First-principles data

Crystal	Space group	System	Method	Remark	Result	measured
Y2Ge2O7	P21/m	-	PBEsol	-	mean electronic relative permittivity 3.667; long-wavelength refractive index (mean over directions) 1.915	Y2Ge2O7 (P41212): refractive index = 1.84
GaRbGeCl6	P312	-	r2SCAN	-	mean electronic relative permittivity 2.984; long-wavelength refractive index (mean over directions) 1.727	-
KRbH2Cl4	I422	-	PBEsol+D3(BJ)	-	mean electronic relative permittivity 2.541; long-wavelength refractive index (mean over directions) 1.594; birefringence (extraordinary less ordinary index) -0.129	-
Ca3Al3Si2NbO14	P321	-	r²SCAN+D3(BJ)	-	mean electronic relative permittivity 3.157; long-wavelength refractive index (mean over directions) 1.777; birefringence (extraordinary less ordinary index) 0.051	-
HgZn2PbSe2Te2	Cm	-	PBEsol	doubtful	mean electronic relative permittivity 10.93; long-wavelength refractive index (mean over directions) 3.306	-
BiAuSrBa	F-43m	-	PBEsol	doubtful	mean electronic relative permittivity 27.53; long-wavelength refractive index (mean over directions) 5.247	-
Ag2SrSe2	P-3m1	-	r²SCAN+D4	doubtful	mean electronic relative permittivity 7.045; long-wavelength refractive index (mean over directions) 2.654	-
Ca2MgN6C6O6	R-3	-	r²SCAN+D3(BJ)-ATM	-	mean electronic relative permittivity 3.330; long-wavelength refractive index (mean over directions) 1.825; birefringence (extraordinary less ordinary index) -0.314	-
CdHOBr	P63mc	+4.5% (0001) biaxial strain, out-of-plane dimension fixed	AM05	-	mean electronic relative permittivity 4.089; long-wavelength refractive index (mean over directions) 2.022; birefringence (extraordinary less ordinary index) -0.130	-
GeC	P42/mnm	-	r2SCAN	-	mean electronic relative permittivity 7.405; long-wavelength refractive index (mean over directions) 2.721; birefringence (extraordinary less ordinary index) -0.079	-
SiO2	P6322	+2.25% shear, axes [11-20] and [1-100]	r2SCAN	doubtful: the cells may differ in a second way, such as a distortion that only some of them made, so their differences needn't come from the stated change	mean electronic relative permittivity 2.090	unstrained SiO2 (amorphous): electronic permittivity = 2.13
GaRb3F6	P-1	-	PBEsol	-	mean electronic relative permittivity 2.147; long-wavelength refractive index (mean over directions) 1.465	-
Cd4ZnSe5	I-4m2	-	PBEsol	doubtful	mean electronic relative permittivity 8.069; mean lattice thermal conductivity at 300 K 5.101 W/(m K); lattice thermal conductivity across the c axis at 300 K 5.505 W/(m K); mean lattice thermal conductivity at 300 K with a single isotope of each element 5.190 W/(m K); long-wavelength refractive index (mean over directions) 2.841	-
InHF2	C2/m	-	r2SCAN	-	mean electronic relative permittivity 2.807; long-wavelength refractive index (mean over directions) 1.675	-
Y2TeSeF2	C2/m	+0.5% biaxial strain in the (010) plane	PBEsol	doubtful	mean electronic relative permittivity 7.039; long-wavelength refractive index (mean over directions) 2.653	-
RbRhS2	P-3m1	-	PBEsol	doubtful	mean electronic relative permittivity 9.933; long-wavelength refractive index (mean over directions) 3.152	-